Simulation summary

Task: estimate the r2SCAN+SOC result for Al₈CuRu₃ (Immm, no. 71) (remark: doubtful: it includes the strain energy of another functional's geometry).
Answer: formation energy -0.57 eV/atom

Task: estimate the HSE06 hybrid DFT result for RbCsH₂Br₂Cl₂ (C2, no. 5).
Answer: formation energy -1.26 eV/atom

Q: What does DFT-LDA give for PdPt₃S₈ (R3̄m, no. 166) (remark: doubtful: it includes the strain energy of another functional's geometry)?
A: The formation energy is -0.47 eV/atom.

Q: What does r2SCAN meta-GGA give for Gd₂B₃C₂ (Cmmm, no. 65)?
A: The formation energy is -0.58 eV/atom.